Calculated properties

## surface-hydroxylated (0001) α-Al2O3 (areal density of bridging OH = 15.3 nm⁻²), surface Al atom (bonded to 5 O; 1.4 Å below the adsorbate-free surface's top heavy atom) beside intact adsorbed NbCl5, coverage 0.73 per nm²
r2SCAN ΔSCF on r2SCAN+rVV10 geometries results
remark: its lab check passed, but had no case like this; its calibration, in a metal, may not carry over; a bond of the surface opens
core-level Al 2p3/2 binding energy (from the vacuum level of the adsorbate-free surface, calibrated to one measured line): 77.95 eV

## pristine Al(111), surface Al atom (bonded to H and 8 Al; 0.3 Å above the adsorbate-free surface's top heavy atom) beside the adsorbed product of the step SiH4 → SiH3* + H*, coverage 0.91 per nm²
PBEsol ΔSCF on r2SCAN+rVV10 geometries results
remark: its lab check passed, but had no case like this; the product may have lower forms
core-level Al 2p3/2 binding energy (from the Fermi level, calibrated to one measured line): 72.49 eV
core-level Al 2p3/2 binding-energy shift (relative to the substrate's own line): -0.16 eV